Relaxed structures from a DFT study of Cr on W's site at the 1/2⟨111⟩ edge dislocation in W (Im-3m)

They can include metastable forms and reference structures, such as a clean host or a free molecule. Learned potentials proposed many of the starting structures, and made any amorphous part.

The defect in the dipole's cell (CrW608), relaxed in PBEsol with the first 429 atoms held:
609
Lattice="39.8148 0 0 0.4843 31.2347 -2.5757 0 0 7.7272" pbc="T T T"
W 0.711 15.689 -1.291
W 3.355 15.82 -1.294
W 16.659 15.759 -1.286
W 6.01 15.929 -1.294
W 14.012 15.882 -1.284
W 8.679 15.984 -1.291
W 11.351 15.967 -1.287
W 0.592 20.234 -1.29
W 3.272 20.339 -1.292
W 16.762 20.297 -1.286
W 5.967 20.417 -1.292
W 11.377 20.444 -1.288
W 14.076 20.389 -1.286
W 8.672 20.455 -1.29
W 0.388 24.712 -1.285
W 3.152 24.807 -1.289
W 16.925 24.777 -1.291
W 5.909 24.88 -1.291
W 8.663 24.918 -1.29
W 11.415 24.911 -1.289
W 14.168 24.861 -1.289
W 19.92 29.047 -1.291
W 37.164 28.962 -1.287
W 40.011 29.091 -1.287
W 3.028 29.21 -1.289
W 17.08 29.177 -1.29
W 5.849 29.31 -1.29
W 14.257 29.289 -1.29
W 8.653 29.368 -1.291
W 11.45 29.361 -1.29
W 5.374 9.097 -0.057
W 7.901 9.272 -0.063
W 0.574 0.068 -0.001
W 17.627 0.074 -0.002
W 3.426 0.197 -0.001
W 14.772 0.211 -0.003
W 6.273 0.311 -0.003
W 11.928 0.324 0
W 9.102 0.365 -0.002
W 26.237 4.12 -0.001
W 29.012 4.095 0
W 31.789 4.123 0.001
W 23.455 4.192 0
W 34.573 4.195 0
W 20.657 4.295 0.002
W 37.372 4.295 -0.003
W 0.37 4.408 -0.006
W 17.84 4.415 0.005
W 3.21 4.536 -0.01
W 14.991 4.553 0.006
W 6.105 4.687 -0.01
W 12.079 4.715 -0.001
W 9.093 4.819 0
W 23.569 8.638 -0.002
W 26.292 8.576 -0.002
W 29.019 8.553 -0.001
W 31.748 8.574 0.001
W 34.474 8.634 0.002
W 20.855 8.729 0.001
W 37.193 8.722 -0.002
W 18.154 8.838 0.008
W 39.901 8.827 -0.008
W 2.76 8.949 -0.023
W 15.489 8.968 0.026
W 10.375 9.293 0.041
W 37.052 13.234 0.002
W 21.007 13.252 -0.003
W 18.364 13.384 -0.001
W 39.701 13.363 0
W 2.523 13.502 -0.004
W 15.731 13.528 0.002
W 5.157 13.643 -0.005
W 7.801 13.742 -0.004
W 13.098 13.666 0.002
W 10.452 13.753 0
W 39.592 17.923 -0.003
W 2.43 18.047 -0.005
W 5.097 18.148 -0.005
W 15.82 18.071 0.002
W 7.779 18.21 -0.003
W 10.468 18.217 0
W 13.151 18.166 0.002
W 39.41 22.452 0.003
W 2.308 22.552 -0.002
W 5.031 22.632 -0.004
W 15.933 22.578 -0.001
W 7.758 22.681 -0.003
W 10.486 22.687 -0.001
W 13.212 22.651 0
W 39.164 26.873 0.003
W 2.158 26.983 0
W 16.072 27.02 -0.002
W 4.952 27.076 -0.002
W 7.733 27.134 -0.003
W 10.508 27.145 -0.002
W 13.285 27.104 -0.001
W 21.919 31.124 0
W 36.119 31.087 -0.002
W 38.972 31.217 -0.001
W 12.895 9.13 0.063
W 7.845 6.914 1.249
W 25.276 1.925 1.288
W 28.078 1.872 1.288
W 30.875 1.887 1.288
W 22.458 2.027 1.288
W 33.685 1.962 1.288
W 36.509 2.071 1.286
W 19.623 2.152 1.289
W 39.346 2.193 1.285
W 2.385 2.325 1.284
W 16.77 2.29 1.288
W 13.895 2.44 1.286
W 5.261 2.468 1.286
W 8.141 2.579 1.282
W 11.014 2.568 1.288
W 28.098 6.325 1.287
W 30.85 6.332 1.288
W 22.591 6.436 1.289
W 25.346 6.362 1.287
W 33.605 6.383 1.288
W 19.829 6.534 1.292
W 36.365 6.465 1.286
W 17.058 6.646 1.3
W 39.13 6.564 1.281
W 2.091 6.674 1.271
W 4.908 6.789 1.259
W 14.248 6.765 1.31
W 11.331 6.902 1.325
W 25.418 10.831 1.284
W 28.12 10.79 1.286
W 30.826 10.796 1.288
W 33.528 10.847 1.29
W 22.728 10.913 1.284
W 36.219 10.936 1.29
W 20.054 11.022 1.287
W 38.894 11.047 1.287
W 17.401 11.149 1.293
W 1.731 11.175 1.279
W 4.355 11.326 1.27
W 14.775 11.3 1.302
W 6.958 11.479 1.267
W 9.565 11.543 1.288
W 12.173 11.461 1.306
W 38.766 15.598 1.287
W 1.592 15.734 1.284
W 17.539 15.714 1.289
W 14.896 15.844 1.292
W 4.239 15.86 1.281
W 12.24 15.945 1.29
W 6.899 15.955 1.283
W 9.57 15.986 1.287
W 1.483 20.271 1.284
W 4.169 20.369 1.283
W 6.868 20.435 1.285
W 12.278 20.431 1.289
W 14.973 20.361 1.29
W 9.574 20.457 1.287
W 1.309 24.746 1.289
W 4.072 24.835 1.286
W 15.086 24.836 1.286
W 6.828 24.898 1.285
W 9.58 24.921 1.286
W 12.332 24.899 1.287
W 38.115 29.006 1.289
W 1.141 29.131 1.288
W 18.025 29.135 1.285
W 3.97 29.246 1.286
W 6.786 29.336 1.285
W 12.383 29.343 1.285
W 15.196 29.255 1.286
W 9.586 29.374 1.285
W 3.644 8.994 2.544
W 6.228 9.16 2.504
W 8.746 9.3 2.54
W 18.579 0.028 2.575
W 1.525 0.112 2.575
W 4.377 0.238 2.574
W 15.724 0.166 2.573
W 7.218 0.338 2.571
W 12.874 0.291 2.574
W 10.042 0.362 2.574
W 27.163 4.106 2.575
W 29.937 4.099 2.576
W 32.716 4.143 2.576
W 24.384 4.164 2.575
W 35.505 4.226 2.575
W 21.591 4.258 2.577
W 38.308 4.331 2.572
W 1.313 4.449 2.568
W 18.781 4.373 2.579
W 15.946 4.505 2.583
W 4.167 4.583 2.566
W 7.089 4.737 2.574
W 13.058 4.661 2.581
W 10.076 4.81 2.566
W 24.476 8.614 2.573
W 27.2 8.563 2.574
W 29.928 8.555 2.576
W 32.656 8.59 2.577
W 21.758 8.696 2.575
W 35.381 8.661 2.577
W 19.052 8.8 2.581
W 38.098 8.755 2.572
W 0.982 8.865 2.564
W 16.375 8.921 2.593
W 13.754 9.07 2.625
W 11.222 9.255 2.642
W 35.28 13.158 2.579
W 19.244 13.339 2.574
W 37.936 13.276 2.577
W 0.766 13.408 2.574
W 16.608 13.479 2.577
W 3.401 13.55 2.571
W 13.976 13.623 2.578
W 6.037 13.683 2.571
W 11.336 13.732 2.577
W 8.685 13.758 2.573
W 0.66 17.966 2.572
W 16.705 18.033 2.577
W 3.317 18.084 2.57
W 14.043 18.138 2.578
W 5.99 18.174 2.571
W 8.675 18.219 2.573
W 11.364 18.205 2.576
W 0.498 22.487 2.577
W 16.838 22.548 2.574
W 3.215 22.581 2.572
W 14.12 22.63 2.576
W 5.939 22.653 2.572
W 8.667 22.688 2.573
W 11.395 22.68 2.575
W 40.102 26.911 2.577
W 3.09 27.016 2.574
W 17.005 26.986 2.572
W 5.88 27.1 2.573
W 8.658 27.144 2.573
W 11.433 27.137 2.574
W 14.212 27.08 2.574
W 34.218 31.004 2.575
W 37.07 31.13 2.574
W 20.015 31.216 2.575
W 3.022 6.712 3.841
W 5.87 6.835 3.829
W 5.223 11.382 3.842
W 7.826 11.514 3.846
W 26.212 1.9 3.864
W 29.01 1.869 3.864
W 31.81 1.906 3.864
W 23.399 1.989 3.863
W 34.625 1.996 3.863
W 20.57 2.109 3.864
W 37.454 2.111 3.861
W 0.48 2.236 3.86
W 17.724 2.243 3.864
W 3.342 2.372 3.86
W 14.856 2.39 3.862
W 6.223 2.512 3.862
W 11.973 2.532 3.86
W 9.099 2.584 3.859
W 26.263 6.345 3.862
W 29.015 6.322 3.863
W 31.768 6.345 3.864
W 23.51 6.408 3.863
W 34.524 6.407 3.863
W 20.75 6.499 3.866
W 37.286 6.497 3.86
W 0.238 6.599 3.854
W 17.984 6.607 3.872
W 15.193 6.724 3.884
W 8.96 6.919 3.85
W 12.319 6.864 3.899
W 26.318 10.813 3.861
W 29.022 10.786 3.862
W 31.728 10.808 3.864
W 23.624 10.882 3.859
W 34.427 10.874 3.866
W 20.943 10.983 3.861
W 37.113 10.971 3.865
W 18.283 11.105 3.866
W 39.78 11.088 3.86
W 2.609 11.222 3.852
W 15.648 11.246 3.874
W 13.041 11.413 3.883
W 10.437 11.53 3.874
W 39.646 15.643 3.862
W 18.419 15.668 3.863
W 2.473 15.778 3.858
W 15.778 15.802 3.867
W 5.124 15.897 3.857
W 13.127 15.916 3.867
W 7.788 15.974 3.86
W 10.46 15.981 3.864
W 39.518 20.195 3.863
W 2.377 20.306 3.859
W 15.868 20.331 3.865
W 5.068 20.395 3.859
W 7.77 20.447 3.861
W 13.178 20.412 3.865
W 10.476 20.453 3.863
W 39.28 24.678 3.868
W 2.231 24.778 3.863
W 16.005 24.808 3.861
W 4.99 24.859 3.861
W 7.746 24.911 3.861
W 10.498 24.919 3.862
W 13.25 24.882 3.862
W 39.063 29.049 3.864
W 18.971 29.092 3.86
W 2.086 29.171 3.863
W 16.137 29.217 3.861
W 4.91 29.28 3.861
W 13.319 29.319 3.861
W 7.72 29.356 3.861
W 10.518 29.371 3.861
W 16.676 0.12 5.149
W 5.325 0.277 5.149
W 13.822 0.253 5.149
W 8.161 0.356 5.148
W 36.438 4.259 5.149
W 39.246 4.369 5.146
W 2.259 4.491 5.142
W 5.133 4.634 5.141
W 11.078 4.768 5.137
W 25.384 8.593 5.149
W 39.001 8.79 5.146
W 1.873 8.905 5.135
W 4.513 9.043 5.108
W 7.064 9.223 5.073
W 20.125 13.295 5.148
W 1.645 13.455 5.149
W 4.278 13.598 5.146
W 6.918 13.717 5.147
W 38.711 17.879 5.149
W 1.544 18.008 5.147
W 4.206 18.118 5.146
W 6.884 18.195 5.147
W 4.122 22.608 5.147
W 6.848 22.669 5.148
W 17.939 26.949 5.147
W 6.806 27.119 5.148
W 9.583 27.148 5.149
W 15.141 27.052 5.149
W 39.438 0.025 5.15
W 2.475 0.155 5.151
W 10.984 0.347 5.151
W 25.311 4.14 5.151
W 28.088 4.098 5.151
W 30.863 4.108 5.152
W 22.524 4.224 5.152
W 33.644 4.167 5.151
W 19.72 4.334 5.154
W 16.896 4.459 5.158
W 14.028 4.606 5.156
W 8.095 4.783 5.159
W 28.11 8.556 5.15
W 30.838 8.562 5.152
W 33.565 8.611 5.153
W 22.663 8.666 5.15
W 36.287 8.69 5.151
W 19.952 8.763 5.154
W 17.263 8.878 5.163
W 14.616 9.017 5.187
W 12.057 9.2 5.225
W 9.556 9.3 5.156
W 36.167 13.195 5.154
W 38.819 13.319 5.152
W 17.486 13.431 5.151
W 14.854 13.577 5.154
W 12.218 13.703 5.154
W 9.568 13.762 5.15
W 17.589 17.992 5.153
W 14.932 18.106 5.154
W 9.572 18.221 5.15
W 12.259 18.189 5.153
W 1.403 22.52 5.151
W 15.027 22.606 5.151
W 9.577 22.69 5.15
W 12.304 22.668 5.151
W 38.225 26.834 5.155
W 1.223 26.947 5.152
W 4.022 27.047 5.15
W 12.358 27.123 5.15
W 35.168 31.045 5.15
W 20.968 31.17 5.151
W 38.021 31.173 5.15
W 27.145 1.883 6.44
W 29.943 1.875 6.44
W 32.746 1.932 6.439
W 24.338 1.955 6.439
W 35.567 2.032 6.438
W 21.515 2.067 6.44
W 18.675 2.197 6.44
W 38.399 2.151 6.436
W 1.431 2.28 6.436
W 15.814 2.339 6.439
W 4.301 2.42 6.437
W 12.933 2.49 6.436
W 7.182 2.55 6.436
W 10.057 2.582 6.439
W 27.181 6.332 6.438
W 29.933 6.325 6.439
W 24.428 6.383 6.439
W 32.686 6.362 6.44
W 35.444 6.435 6.438
W 21.671 6.467 6.441
W 38.208 6.53 6.435
W 1.163 6.636 6.426
W 18.907 6.569 6.446
W 3.961 6.749 6.413
W 6.849 6.882 6.393
W 27.219 10.799 6.437
W 29.924 10.788 6.439
W 32.629 10.825 6.441
W 21.835 10.947 6.436
W 24.52 10.855 6.435
W 35.324 10.903 6.442
W 38.005 11.008 6.439
W 0.849 11.131 6.433
W 19.167 11.063 6.44
W 16.523 11.196 6.447
W 3.483 11.273 6.424
W 6.089 11.435 6.417
W 8.694 11.537 6.429
W 37.886 15.553 6.44
W 16.128 6.685 6.456
W 13.293 6.811 6.466
W 10.273 6.922 6.451
W 13.906 11.357 6.457
W 11.304 11.501 6.455
W 28.303 24.222 -1.359
W 19.299 15.623 -1.289
W 29.893 19.71 -1.277
W 27.299 19.76 -1.311
W 32.49 19.823 -1.269
W 24.699 19.895 -1.309
W 35.102 19.977 -1.275
W 22.081 20.053 -1.297
W 37.741 20.114 -1.284
W 19.433 20.183 -1.29
W 25.318 24.425 -1.319
W 34.632 24.492 -1.265
W 22.478 24.556 -1.307
W 37.431 24.605 -1.277
W 19.694 24.674 -1.297
W 28.54 28.648 -1.291
W 25.67 28.744 -1.29
W 31.412 28.69 -1.287
W 34.295 28.823 -1.287
W 22.786 28.901 -1.29
W 31.745 24.361 -1.246
W 26.547 22.036 -0.076
W 29.025 13.024 0
W 31.712 13.05 0.002
W 23.665 13.139 -0.004
W 26.338 13.055 -0.003
W 34.389 13.126 0.003
W 26.379 17.542 -0.003
W 29.026 17.485 0.001
W 31.676 17.532 0.005
W 23.744 17.67 -0.005
W 34.312 17.652 0.004
W 21.113 17.816 -0.002
W 36.948 17.791 0.001
W 18.473 17.95 0.001
W 29.024 21.935 -0.011
W 23.992 22.227 -0.037
W 34.066 22.204 0.038
W 36.714 22.338 0.014
W 21.342 22.367 -0.014
W 18.649 22.481 -0.005
W 27.534 26.443 -0.002
W 30.499 26.451 -0.013
W 24.579 26.63 -0.007
W 33.463 26.609 0.006
W 21.706 26.783 -0.009
W 36.337 26.75 0.007
W 18.878 26.909 -0.005
W 27.612 30.891 -0.003
W 30.433 30.884 0.001
W 24.776 30.987 -0.001
W 33.269 30.965 0
W 31.511 22.027 0.077
W 25.47 15.329 1.283
W 28.136 15.262 1.287
W 30.807 15.274 1.291
W 22.818 15.443 1.283
W 33.471 15.35 1.293
W 36.122 15.468 1.291
W 20.178 15.577 1.286
W 28.156 19.711 1.282
W 30.76 19.738 1.309
W 25.557 19.829 1.269
W 33.362 19.869 1.31
W 22.952 19.999 1.276
W 35.98 20.024 1.299
W 20.317 20.141 1.284
W 38.628 20.155 1.29
W 17.655 20.262 1.289
W 29.665 24.302 1.304
W 26.292 24.363 1.255
W 32.73 24.41 1.317
W 23.414 24.517 1.266
W 35.572 24.53 1.307
W 20.618 24.636 1.277
W 38.356 24.641 1.296
W 17.848 24.744 1.283
W 26.632 28.698 1.284
W 29.497 28.65 1.29
W 32.371 28.729 1.286
W 23.747 28.849 1.286
W 35.253 28.87 1.289
W 20.874 28.999 1.285
W 27.375 21.967 2.533
W 24.854 22.171 2.534
W 27.232 13.039 2.573
W 29.921 13.025 2.577
W 24.554 13.106 2.572
W 32.606 13.071 2.578
W 21.891 13.212 2.572
W 27.261 17.512 2.575
W 29.908 17.491 2.58
W 24.62 17.621 2.573
W 32.554 17.568 2.581
W 35.191 17.698 2.58
W 21.991 17.768 2.574
W 37.828 17.836 2.576
W 19.354 17.906 2.577
W 29.828 21.949 2.639
W 32.344 22.094 2.647
W 22.232 22.324 2.559
W 34.938 22.251 2.606
W 19.55 22.445 2.57
W 37.607 22.377 2.586
W 28.526 26.415 2.578
W 31.511 26.505 2.573
W 25.554 26.568 2.568
W 22.657 26.736 2.567
W 34.429 26.66 2.584
W 37.282 26.793 2.582
W 19.818 26.869 2.57
W 25.724 30.948 2.573
W 28.554 30.877 2.575
W 31.376 30.902 2.578
W 22.874 31.075 2.576
W 27.296 24.292 3.831
W 24.362 24.475 3.841
W 26.357 15.299 3.861
W 29.026 15.258 3.864
W 31.697 15.292 3.868
W 23.701 15.402 3.859
W 34.356 15.387 3.868
W 21.058 15.532 3.861
W 37.003 15.511 3.866
W 29.017 19.719 3.877
W 26.425 19.78 3.851
W 31.621 19.779 3.89
W 34.227 19.927 3.882
W 23.829 19.951 3.852
W 21.201 20.097 3.858
W 36.858 20.071 3.871
W 18.546 20.224 3.864
W 30.767 24.335 3.897
W 33.687 24.453 3.892
W 21.546 24.597 3.85
W 36.502 24.567 3.879
W 18.77 24.71 3.858
W 27.585 28.665 3.859
W 30.452 28.657 3.869
W 24.708 28.797 3.861
W 33.334 28.775 3.863
W 36.21 28.918 3.865
W 21.828 28.952 3.862
W 25.445 13.079 5.148
W 22.776 13.173 5.147
W 22.867 17.719 5.149
Cr 28.21 21.854 5.127
W 25.789 22.128 5.092
W 23.141 22.281 5.125
W 20.455 22.407 5.142
W 17.746 22.515 5.149
W 29.503 26.404 5.147
W 26.532 26.51 5.145
W 23.615 26.686 5.143
W 20.76 26.828 5.145
W 26.669 30.915 5.148
W 28.128 13.028 5.15
W 30.817 13.034 5.153
W 33.499 13.096 5.154
W 28.143 17.494 5.152
W 30.792 17.507 5.154
W 25.5 17.58 5.151
W 33.434 17.608 5.156
W 36.069 17.745 5.154
W 20.234 17.862 5.151
W 30.581 22 5.221
W 33.167 22.158 5.206
W 35.814 22.297 5.172
W 38.504 22.415 5.158
W 32.493 26.558 5.16
W 35.385 26.707 5.16
W 29.493 30.873 5.152
W 32.321 30.93 5.153
W 23.826 31.03 5.152
W 27.246 15.277 6.437
W 29.917 15.261 6.442
W 32.585 15.319 6.444
W 24.584 15.362 6.434
W 35.24 15.426 6.443
W 21.938 15.487 6.435
